BeNiFeSi [F-43m], point defect H_i by r2SCAN meta-GGA → binding energy of one added H atom -1.26 eV, volume that one added H atom takes up 4.7 Å³, change of the cell's net moment with one H atom added 0.18 μB
AlBe2Ir3 [P-3m1], point defect H_i by r2SCAN meta-GGA → binding energy of one added H atom -0.40 eV, volume that one added H atom takes up 2.7 Å³, change of the cell's net moment with one H atom added 0.00 μB
Ga2CaSi2 [P-3m1], point defect H_i by r2SCAN meta-GGA (remark: in a cell of 15 atoms) → binding energy of one added H atom -0.24 eV, volume that one added H atom takes up 4.1 Å³
Ni6IrCu [Fm-3m], interstitial H by r2SCAN meta-GGA → binding energy of one added H atom -0.08 eV, volume that one added H atom takes up 1.2 Å³, change of the cell's net moment with one H atom added -1.3 μB, net moment lost on adding one H atom 1.30 μB
MnLi2P4O12 [Pnma], point defect H_i by r2SCAN+U → binding energy of one added H atom -2.49 eV, volume that one added H atom takes up 0.2 Å³, change of the cell's net moment with one H atom added 1 μB
MnP-type nickel monosilicide [Pnma], point defect H_i by revTPSS (remark: in a cell of 16 atoms) → binding energy of one added H atom -1.25 eV, volume that one added H atom takes up 3.2 Å³
YTbSb2 [P4/mmm], point defect H_i by r2SCAN+rVV10 (remark: in a cell of 8 atoms) → binding energy of one added H atom -1.02 eV, volume that one added H atom takes up -0.1 Å³
Al8Th3Pr [Pmmn], point defect H_i by r2SCAN meta-GGA (remark: 4f moments left out) → binding energy of one added H atom 0.93 eV, volume that one added H atom takes up 0.7 Å³, change of the cell's net moment with one H atom added -1.01 μB
Mo20FeSi42 [Immm], interstitial H by r2SCAN meta-GGA → binding energy of one added H atom -1.32 eV, volume that one added H atom takes up 3.4 Å³, change of the cell's net moment with one H atom added 0.07 μB
Sc4NiSi8 [Pmm2], interstitial H by r2SCAN meta-GGA → binding energy of one added H atom -0.11 eV, volume that one added H atom takes up 5.3 Å³, change of the cell's net moment with one H atom added 0.00 μB
HfScN2 [I4_1/amd], point defect H_i by r2SCAN meta-GGA → binding energy of one added H atom -1.57 eV, volume that one added H atom takes up 3.2 Å³, change of the cell's net moment with one H atom added 0.00 μB
Heusler Ru2TiGa [Fm-3m], interstitial H by r2SCAN meta-GGA → binding energy of one added H atom -0.10 eV, volume that one added H atom takes up 3.3 Å³, change of the cell's net moment with one H atom added 0.00 μB
Mo3ReSi8 [Pmn21], interstitial H by r2SCAN meta-GGA → binding energy of one added H atom -1.38 eV, volume that one added H atom takes up 3.4 Å³, change of the cell's net moment with one H atom added 0.00 μB
MoSi [P4/nmm], point defect H_i by r2SCAN meta-GGA → binding energy of one added H atom -0.41 eV, volume that one added H atom takes up 2.9 Å³, change of the cell's net moment with one H atom added 0.00 μB
norbergite-type Al3BO6, point defect H_i by r2SCAN meta-GGA → binding energy of one added H atom -3.83 eV, volume that one added H atom takes up 3.1 Å³, change of the cell's net moment with one H atom added 1 μB
zinc-blende BP [F-43m], interstitial H by r2SCAN+rVV10 (remark: may include the filling of a band) → binding energy of one added H atom -2.52 eV